non-crystalline In–Ga–Zn oxide with [In]:[Ga]:[Zn] = 10:1:1, O atom (bonded to 3 In; 2.53 Å from the defect) at interstitial H (charge -1; as H on metal; nearest metals In at 1.7 Å, In at 2.0 Å, In at 3.1 Å, In at 3.5 Å and Ga at 3.7 Å) / r2SCAN (remark: such values missed their lab check; a learned potential made the glass; usually not the lowest form at this charge) / ¹⁷O C_Q 3.55 MHz / quadrupolar asymmetry parameter η_Q 0.13
Hf(HF)(NH)F* → Hf(NH)F* + HF* on Hf/N-terminated HfN(100) / optB88-vdW//rev-vdW-DF2 (remark: the same calculation in rev-vdW-DF2 missed its lab check; freeing the products takes more than this barrier; a reactant or product has no intact minimum) / intrinsic activation energy of the surface step, from the adsorbed reactant 0.28 eV
TaN (P-62m), ε-phase structure, in tension along [10-10], other stresses relaxed / r2SCAN / separation of the tantalum–nitrogen neighbours most extended by the load at 12.5% applied tensile strain 2.146 angstrom / separation of the tantalum–nitrogen neighbours most extended by the load at 15% applied tensile strain 2.166 angstrom / separation of the tantalum–nitrogen neighbours most extended by the load at 17.5% applied tensile strain 2.185 angstrom / separation of the tantalum–nitrogen neighbours most extended by the load at 20% applied tensile strain 2.198 angstrom / separation of the tantalum–nitrogen neighbours most extended by the load at 22.5% applied tensile strain 2.212 angstrom / separation of the tantalum–nitrogen neighbours most extended by the load at 25% applied tensile strain 2.209 angstrom
monoclinic HfO₂, Y-for-Hf substitution neighboring a Ta-for-Hf substitution, lowest-energy structure taken separately for each charge / DD-r2SCAN (remark: not checked against measurements) / relaxation volume of the defect with charge +1, electron chemical potential at the VBM 3.0 Å³ / ΔV_rel (q = +1, E_F = E_C) 4.2 Å³